Simulation summary

## RaPd6Ga4 [P-6m2], neutral Ga vacancy (VGa)
r²SCAN results
change in total supercell magnetisation on introducing a vacancy: 0.00 Bohr magnetons

## ZnSnAsP [Cc]
r²SCAN results
modulus of rigidity (G): 40 GPa
E: 99 GPa

## Ni19Ge12 [C2]
r²SCAN results
remark: another defect is cheaper
formation energy E_f of the most favorable swap defect between two different elements: 2.08 eV

## Cd6SnO8 [Fm-3m]
r²SCAN results
net magnetization: 0.00 μB/atom

## Y2Co2Ga [Immm], neutral Y vacancy (VY), Y-rich chemical potentials
r²SCAN results
defect formation enthalpy ΔH_f: 2.10 eV

## V2CAs MAX phase
r²SCAN results
modulus of rigidity (G): 130 GPa
E: 324 GPa

## FeZr24W7N48 [Cm]
r²SCAN results
modulus of rigidity (G): 81 GPa
E: 213 GPa

## Hf4ON [P21/c]
r²SCAN results
remark: 33% if the elements aren't told apart
dominant facet family's share of the equilibrium crystal shape (ECS) area: 26 %

## Cs2TiO3 [Cmcm]
r²SCAN results
electron polaron level depth (E_CBM − ε_pol): 1.32 eV
electron self-trapping energy: 0.41 eV
small electron polaron binding energy on a metal or metalloid site: 0.41 eV

## UO2(C3H12N2)(SO4)2·H2O [P2/c]
r2SCAN+rVV10 results
density: 3.02 g/cc
energy relative to competing phases: 73 meV atom⁻¹
cohesive energy of the solid: 4.41 eV per atom

## Sc3RhO [Cmcm], interstitial H
PBEsol results
interstitial hydrogen binding energy: 0.90 eV
volume occupied by a single inserted H atom: 1.6 Å^3
H-induced change in net cell magnetic moment (one atom added): 0.00 Bohr magnetons

## Ta2V3Mn [R-3m], (01-15) facet, without spin polarization
PBEsol results
surface energy: 3.44 J/m2

## Sr3CuAu2 [Pnma]
r²SCAN results
volume: 29.3 Å^3/atom

## τ-MnAl [P4/mmm], (101) facet
the study of adsorption in BEEF-vdW (on RPBE's structures) results
σ(E_ads) of COOH from the BEEF-vdW ensemble: 0.22 eV
BEEF-vdW ensemble standard deviation of E_ads(COOH) − E_ads(HCOO): 0.23 eV
σ(E_ads) of HCOO from the BEEF-vdW ensemble: 0.32 eV

## AgPN2 [I-42d]
r2SCAN (on a learned potential's structures, which DFT didn't relax again where its forces were small, with any size correction from that potential's own relaxations) results
interstitial Cu migration barrier along the lowest-energy path: 0.412 eV

## La2PbHO [I-4m2]
r2SCAN+rVV10 results
elongation of the equilibrium morphology: 1
flatness of the Wulff construction: 1.004
dominant facet family's share of the equilibrium crystal shape (ECS) area: 60 %
weighted surface energy of the Wulff shape: 0.98 J/m2
ΔE_f (5 nm particle): -1.661 eV per atom
equilibrium morphology sphericity: 0.93